First-principles data

At the r2SCAN level, diffusion of the Si vacancy in bulk fluorite NiSi2 (remark: not checked against measurements) shows a migration barrier of 1.38 eV.
According to r2SCAN+rVV10//rev-vdW-DF2, solid C3H9NOSi (SMILES CC(C)=NO[SiH3]) (molecular crystal, space group P21/c, 4 formula units per primitive cell) (remark: the same calculation in rev-vdW-DF2 missed its lab check on differences between like compounds; melting and decomposition are ignored) has a log10 of the vapor pressure in Pa (-75 °C) of -0.8, a log10 of the vapor pressure in Pa (-25 °C) of 2.5, a log10 of the vapor pressure in Pa (25 °C) of 4.7 and a sublimation temperature at a vapor pressure of 1 Torr of 240 K.